{"compound": "zincblende GaAs", "space_group": "F-43m, cubic", "system": "Os substitutional on Ga (Os_Ga), charge 0, spin 1/2, about C3v symmetry, nucleus: As with 4 Ga at 2.45 to 2.46 Å, 6.24 Å from the atom with the most spin, mean of 3 alike", "method": "HSE06", "remark": "sensitive to the k-mesh; the isotropic part lacks core polarization; in a test radical the isotropic part was over 25% off the all-electron value", "A_iso(⁷⁵As) [MHz]": 62.0, "⁷⁵As dipolar hyperfine coupling A_dip (A∥ = A_iso + 2A_dip) [MHz]": 5.66}
{"compound": "diamond-cubic Ge", "space_group": "Fd-3m, cubic", "system": "As-vacancy complex (As_Ge–V_Ge), at the measured lattice, charge 0, spin 1/2, about Cs symmetry, nucleus: As with 3 Ge at 2.48 Å, part of the defect, 3.62 Å from the atom with the most spin", "method": "DD-PBE0 on HSE06 geometries", "remark": "probably depends on the cell's size; sensitive to the k-mesh; rough, as it's sensitive to the k-mesh; the isotropic part lacks core polarization", "A_iso(⁷⁵As) [MHz]": 0.49, "⁷⁵As dipolar hyperfine coupling A_dip (A∥ = A_iso + 2A_dip) [MHz]": -0.27}